DFT results

| formula | case | theory | remark | result |
|---|---|---|---|---|
| 4H-silicon carbide | point defect Os$_{\mathrm{Si}}$, polytype 4H, quasicubic (k) Si lattice site, defect charge +1, total spin 1/2, point group ≈ Cs | HSE06 | - | net spin on all the C atoms 0.18 electrons; net spin on all the Os atoms 0.67 electrons; net spin on all the Si atoms 0.15 electrons |
| diamond (carbon) | point defect Li$_{\mathrm{C}}$, charge state +1, S = 1, approximately C_3v symmetry | PBEsol on HSE06 geometries | may be spin-contaminated | net spin on all the C atoms 1.82 electrons; net spin on all the Li atoms 0.18 electrons |